Computed values

HSE06 ΔSCF on r2SCAN+rVV10 geometries gives an O atom (bonded to O and Si of the surface) of adsorbed atomic O on α-cristobalite SiO2(101) bearing 4.9 Si-H bonds per nm² (coverage 0.61 per nm²) (remark: not checked against measurements; at best metastable, as a reacted form is lower; a bond of the surface opens; less sure, as electrons probably drifted into a level that the hole pulls down) an oxygen 1s core-electron binding energy shift (ΔCEBE) from O bonded to 2 H in gaseous H2O of -1.06 eV.

r2SCAN ΔSCF predicts that an O atom (neighbours Ga at 1.84 Å (which has 4 O), Ga at 1.86 Å (4 O), Ga at 2.00 Å (4 O); 3.69 Å from the defect) at interstitial H (charge -1; as H on metal; nearest metals Ga at 1.7 Å, Zn at 1.8 Å, Ga at 2.7 Å, Ga at 3.1 Å and In at 3.2 Å) in amorphous oxide with a metal composition of In:Ga:Zn = 2:3:1 (remark: not checked against measurements; a learned potential made the glass; usually not the lowest form at this charge; without the cell's charged background, about 0.2 eV higher per unit of positive charge) has an O 1s BE shift vs. mean O BE of the defect-free film of 0.55 eV.

HSE06 ΔSCF on r2SCAN+rVV10 geometries gives an O atom (in C10H14IrO4; bonded to C and Ir, and to Hf of the surface) of the adsorbed product of the step O-H* + Ir(acac)3 → O-Ir(acac)2* + Hacac on hydroxylated monoclinic HfO2(-111) surface (2.3 terminal OH/nm², 2.3 bridging OH/nm²) (coverage 0.76 per nm²) (remark: not checked against measurements; the product may have lower forms) a core-level O 1s binding-energy shift (relative to O bonded to C and Ir in gaseous Ir(acac)3) of 0.83 eV.

HSE06 ΔSCF on r2SCAN geometries predicts that an O atom (neighbours Ga at 1.79 Å (which has 4 O), Ga at 1.87 Å (5 O), Ga at 1.99 Å (6 O)) in amorphous Ga2O3 (defect-free, quenched sample 6) (remark: not checked against measurements; a learned potential made the glass) has an O 1s BE shift vs. mean O BE of the defect-free film of -0.08 eV.

PBEsol ΔSCF on HSE06 geometries predicts that an O atom (bonded to 2 Si at 1.62 to 1.65 Å with an angle of 140°; 4.4 Å from the defect's centre; 0.6 Å into the amorphous SiO2 from the Si/SiO2 interface at the channel's lower face) at interstitial H (charge -1; 0.6 Å into the amorphous SiO2 from the SiO2/HfO2 interface nearest the channel's lower face) in a stack of HfO2/SiO2 (IL)/Si(110) (remark: atoms' shifts narrowly missed their lab check; one small model of the interface) has an O 1s binding energy shift with respect to the same atom without the defect of -0.12 eV, an initial-state contribution to the O 1s core-level shift relative to the same atom without the defect of -0.13 eV and a screening part of the defect-induced O 1s core-level shift (same atom, with vs. without the defect) of 0.01 eV.